crystal, system, theory, remark, result
a-SiO₂ surface with OH coverage of 4.1 nm⁻², "etch step (*O)2Si(OH)2 + H2O(g) → (*O)Si(OH)3 + *OH (H2O breaking the Si-O back bond, with a neighbouring group of the surface as the proton's relay; once the site has reacted with 1 H2O), at the Si that starts bonded to O at 1.61, O at 1.63, O at 1.63 and O at 1.63 Å, whose 1.63 Å bond breaks, 1.45 nm² cell", r²SCAN+rVV10, "one patch of a glass that a learned potential made; one site of one small amorphous model; the surface is metastable, as it has a lower form", "Si-O distance at the transition state (a bond that the reaction forms) 1.77 Å; O-H distance at the transition state (a bond that the reaction forms, shorter of two) 1.10 Å; O-H distance at the transition state (a bond that the reaction forms, longer of two) 1.16 Å; O-H distance at the transition state (a bond that the reaction breaks, shorter of two) 1.32 Å; O-H distance at the transition state (a bond that the reaction breaks, longer of two) 1.32 Å; Si-O distance at the transition state (a bond that the reaction breaks) 1.85 Å"
clean ruthenium (0001) surface, "tricarbonyl(1,3-cyclohexadiene)ruthenium adsorbed, 1.01 nm² cell", optB88-vdW//r²SCAN+rVV10, not checked against measurements, molecular adsorption energy (negative if bound) -3.28 eV
Y-substituted wurtzite AlN (33.3% cation-site substitution), "(0001) film at -3% biaxial strain, one quasi-random Al32Y16N48 cell", DFT (LDA), the same calculation in HSE06 missed its lab check, calculated band gap (counting any defect levels) 2.83 eV
monoclinic (P21/c) ZrO₂ where La occupies 12.5% of the cation sites and F occupies 6.25% of the anion sites, "stress-free, one quasi-random Zr28La4O60F4 cell", DFT (LDA), -, mean static permittivity (at fixed strain) 20.2; lowest principal static permittivity (at fixed strain) 18.2; middle principal static permittivity (at fixed strain) 19.9; highest principal static permittivity (at fixed strain) 22.4
adsorbate-free m-HfO₂(-111), "reaction Hf* + 4 CF3COOH(g) → Hf vacancy holding 4 H + Hf(CF3COO)4(g) at a top Hf atom (originally bonded to 6 O), 1.31 nm² cell", rev-vdW-DF2//r²SCAN+rVV10, r2SCAN+rVV10 missed its lab check on which materials etch, overall reaction energy per atom removed -1.52 eV
baddeleyite-type hafnium oxide, "Zr-for-Hf substitution next to an O vacancy defect, on the O site with 4 Hf neighbours at a mean 2.20 Å, net spin 0 μB at charge 0 and 1 μB at charge -1", DD-r²SCAN, such values missed their lab check, vertical emission energy if radiative (electron capture at charge 0) 0.17 eV; vertical photoionization energy (electron release from charge -1) 1.81 eV
Y_Al–O_N complex at the 180° domain wall lying in the (10-10) plane of wurtzite AlN, "the zigzag inversion boundary IDB*, charge +1, defect at (0.333, 0.667, 0) and (-0.333, 0.333, 0) of the non-polar parent's cell, one defect per 93 Å² of wall", r²SCAN on r²SCAN+rVV10 geometries, "not checked against measurements; uncorrected for its images' field, which can attract the wall", binding energy to the wall (positive if they attract) 0.192 eV; size of its energy difference between the two domains 0.000 eV
an extra Ga atom in amorphous InGaZnO4, "charge +3, mean over cells", DFT (r2SCAN), not checked against measurements; a learned potential made the glass, barrier to migrate 10 Å from its lowest site 2.88 eV